formula & case & method & remark & result \\
\hline
α-cristobalite SiO2(101) surface with 4.9 single silanol groups per nm² & band of the antisymmetric Hf-O stretch of OH bonded to Hf (one mode per cell) at the reacting site before the step Hf-O-H* + SiH3(NiPr2) → Hf-O-SiH3* + HNiPr2 (earlier: HfCl4 binds at O-H and loses Cl as HCl, then H2O replaces the grafted group's Cl with OH, releasing HCl (three times)), simulation cell of 1.6 nm² & PBEsol & such values missed their lab check in r2SCAN+rVV10; less sure, as it couples to atoms that were held & vibrational frequency in the harmonic approximation 530 cm-1 \\
CO2 adsorbed on Ru(0001) & - & rev-vdW-DF2 & - & nearest-neighbour O_ads–Ru_surf distance 2.12 angstrom; nearest-neighbour C_ads–Ru_surf distance 2.09 angstrom; r(O–C) within the adsorbate 1.30 angstrom \\